{"formula": "La on Si's site near the interface of SiO2 on the polar faces of 4H-SiC", "case": "0.9 Å into the 4H-SiC from interface 2, the C face, (000-1), of 4H-SiC against SiO2, at a site bonded to 4 C", "xc": "DFT-HSE06", "remark": "one site in one model; includes a wider rearrangement of the stack; not converged with the cell's size", "disproportionation energy U_eff for 2 D^q → D^(q+1) + D^(q−1), q = -1 [eV]": 1.72}